Computed values

PBEsol run on rhombohedral Li₈O₆Pb (space group R-3), 2.5 GPa finished: directional harmonic mean hole mass ⟨1/mh*⟩⁻¹ = 1.565 m_0
PBE run on monoclinic CuInO₈W₂ (space group P2), under uniaxial strain of +2% in the [001] direction (remark: doubtful) finished: directional harmonic mean hole mass ⟨1/mh*⟩⁻¹ = 2.732 m_0